Computed values

With mTASK, we obtain for W substituting for Ti in tetragonal BaTiO3 (P4mm) (1 in 8) (remark: doubtful) a total spin magnetic moment of the cell of 2 μ_B.
Calculations on Si substituting for Tl (6-fold site) in NaAgTl2F6 (R3) (1 in 6) with GGA-PBEsol yield a total spin magnetic moment of the cell of 1 μ_B and a largest atomic spin magnetic moment of 0.232 μ_B.
With HSE, we obtain for a neutral Fe vacancy defect (site 1 of 2) in Fe3LaO9Sr2 (P-3m1, #164) (cell size N_atoms = 45) a total spin magnetic moment of the cell of 31 μ_B and a largest atomic spin magnetic moment of 3.674 μ_B.
Calculations on a substitutional Se impurity at the Br site in a sheet of Br3Sc (16.7% Se doping) with MS-PBEl yield a total spin magnetic moment of the cell of 1 μ_B and a largest atomic spin magnetic moment of 0.523 μ_B.
Calculations on a neutral C vacancy defect (site 1 of 2) in C3Si5 (I-42m, #121) (cell size N_atoms = 40) with GGA-PBEsol (remark: doubtful: the moment doesn't fit the electron count, so bands are partly filled on this k-mesh) yield a total spin magnetic moment of the cell of 0.795 μ_B and a largest atomic spin magnetic moment of 0.034 μ_B.
Calculations on a substitutional Si impurity at the B site in B2GeMnO6 (R-3, #148) (1-in-8 replacement) with r2SCAN+rVV10 yield a total spin magnetic moment of the cell of 19 μ_B and a largest atomic spin magnetic moment of 4.346 μ_B.
Calculations on a neutral Si vacancy defect (site 2 of 2) in O8Si3Zr (Cmmm, #65) (cell size N_atoms = 24) with SCAN yield a total spin magnetic moment of the cell of 4 μ_B and a largest atomic spin magnetic moment of 0.652 μ_B.
With PBEsol+U, we obtain for a neutral Mg vacancy in LiMgFeO3 (C2) (36-atom cell) a total spin magnetic moment of the cell of 2 μ_B and a largest atomic spin magnetic moment of 4.303 μ_B.
With r²SCAN, we obtain for a substitutional As impurity at the Te site (next to 4 Cd) in Cd3Mg3Se4Te2 (P3m1, #156) (1-in-8 replacement) (remark: doubtful: the moment doesn't fit the electron count, so bands are partly filled on this k-mesh) a total spin magnetic moment of the cell of 0.556 μ_B and a largest atomic spin magnetic moment of 0.170 μ_B.
Calculations on a neutral Zr vacancy in Hf3ZrO8 (Pm) (48-atom cell) with r2SCAN+D3(BJ) yield a total spin magnetic moment of the cell of 4 μ_B and a largest atomic spin magnetic moment of 0.815 μ_B.
Calculations on a substitutional Au impurity at the Cu site in AgCuF6 (R-3, #148) (1-in-4 replacement) with GGA-PBEsol yield a total spin magnetic moment of the cell of 2 μ_B.
Calculations on a substitutional P impurity at the S site (site 1 of 4) in S4Se3Zn7 (R3m, #160) (25% P doping) with r2SCAN+D3(BJ) (remark: doubtful) yield a total spin magnetic moment of the cell of 0.082 μ_B and a largest atomic spin magnetic moment of 0.044 μ_B.
Calculations on a substitutional Pd impurity at the Ca site in davemaoite (CaO3Si) (Pm-3m, #221) (25% Pd doping) with GGA-PBEsol yield a total spin magnetic moment of the cell of 2 μ_B and a largest atomic spin magnetic moment of 1.099 μ_B.
With GGA-PBEsol, we obtain for a substitutional Sb impurity at the Sn site (site 4 of 5) in Ge3Si4Sn5 (P3m1, #156) (6.67% Sb doping) (remark: doubtful) a total spin magnetic moment of the cell of 0.299 μ_B and a largest atomic spin magnetic moment of 0.024 μ_B.
Calculations on a neutral W-on-Mn antisite in MnMoVW (F-43m, #216) (cell size N_atoms = 32) with r²SCAN (remark: doubtful: the moment doesn't fit the electron count, so bands are partly filled on this k-mesh) yield a total spin magnetic moment of the cell of 3.446 μ_B and a largest atomic spin magnetic moment of 1.972 μ_B.
Calculations on a substitutional Be impurity at the B site in AlBLi2S4 (I-4, #82) (1-in-8 replacement) with SCAN+rVV10 (remark: doubtful: the moment doesn't fit the electron count, so bands are partly filled on this k-mesh) yield a total spin magnetic moment of the cell of 0.750 μ_B and a largest atomic spin magnetic moment of 0.054 μ_B.